First-principles data

- tetragonal BeCN₂ (I-4m2, #119), +4.5% biaxial strain in the (001) plane: PBEsol on HSE06 bands with spin–orbit coupling (remark: doubtful) hole mobility at 300 K (in the strained plane, on average) 44.48 cm²/(V s)